Calculated properties

[hybrid DFT (HSE06)] cubic CdO2 (space group Pa-3): formation energy = -0.52 eV per atom
[SevenNet-0 (machine-learned potential)] Mo-Ru-Al compound MoRu₄Al₃ (space group P4/mmm): formation energy = -0.61 eV per atom
[DFT-LDA] silver aluminum tin sulfide AgAlSnS₄ (space group I4̄) (remark: doubtful: it includes the strain energy of another functional's geometry): formation energy = -0.64 eV per atom
[r2SCAN-L] Hg₂SSe (space group P4̄m2): formation energy = -0.16 eV per atom
[DFT-LDA] NaLiScMnSe4 (space group P2/m) (remark: doubtful: it includes the strain energy of another functional's geometry): formation energy = -1.05 eV per atom
[DFT (PBEsol)] SrTlClBr₂ (space group P2₁/m): formation energy = -1.80 eV per atom
[hybrid DFT (HSE06)] Y-La-Al compound YLaAl₄ (space group F4̄3m): formation energy = -0.57 eV per atom
[DFT (r2SCAN)] sodium thorium antimonide Na₂ThSb₂ (space group P3̄m1): formation energy = -0.82 eV per atom
[WC] ZrZn2 (space group P63/mmc): formation energy = -0.22 eV per atom [lab value: ZrZn2 (Fd-3m): formation enthalpy = -148 kJ/mol (298 K)]
[SevenNet-0 (machine-learned potential)] chalcopyrite CdGeAs2 (space group I-42d): formation energy = -0.10 eV per atom [lab value: formation enthalpy = -64.8 kJ/mol]
[DFT-LDA] CdGaAlSTe₃ (space group P1) (remark: doubtful: it includes the strain energy of another functional's geometry): formation energy = -0.45 eV per atom
[DFT-LDA] indium gallium aluminum antimonide In₃GaAl₂Sb₆ (space group Pmm2) (remark: doubtful: it includes the strain energy of another functional's geometry): formation energy = -0.13 eV per atom